formula  symmetry  case  theory  result
ordered Ge<sub>0.25</sub>Si<sub>0.75</sub>C  P3m1, no. 156  (0001)-plane biaxial strain: -0.75%  GFN1-xTB (tight binding)  atomic volume 11.4 Å^3/atom
Ag<sub>2</sub>La  Imma, no. 74  -  GGA-PBEsol  DOS near E<sub>F</sub> (about ±0.2 eV) 0.820 states/eV per atom
Fe<sub>5</sub>Mn  P2/m, no. 10  (010)-plane biaxial strain: +1%  PET-OMat-S (machine-learned potential)  atomic volume 11.4 Å^3/atom
h-BN  P63/mmc  -  r²SCAN+rVV10  average electron effective mass 0.54 m₀